Computed values

With AMSET (on r2SCAN's bands), we obtain for OsSbS (P21/c) a μn (photodiode) of 17.4 cm2/V·s and a μp in the photodiode of 46.7 cm2/V·s.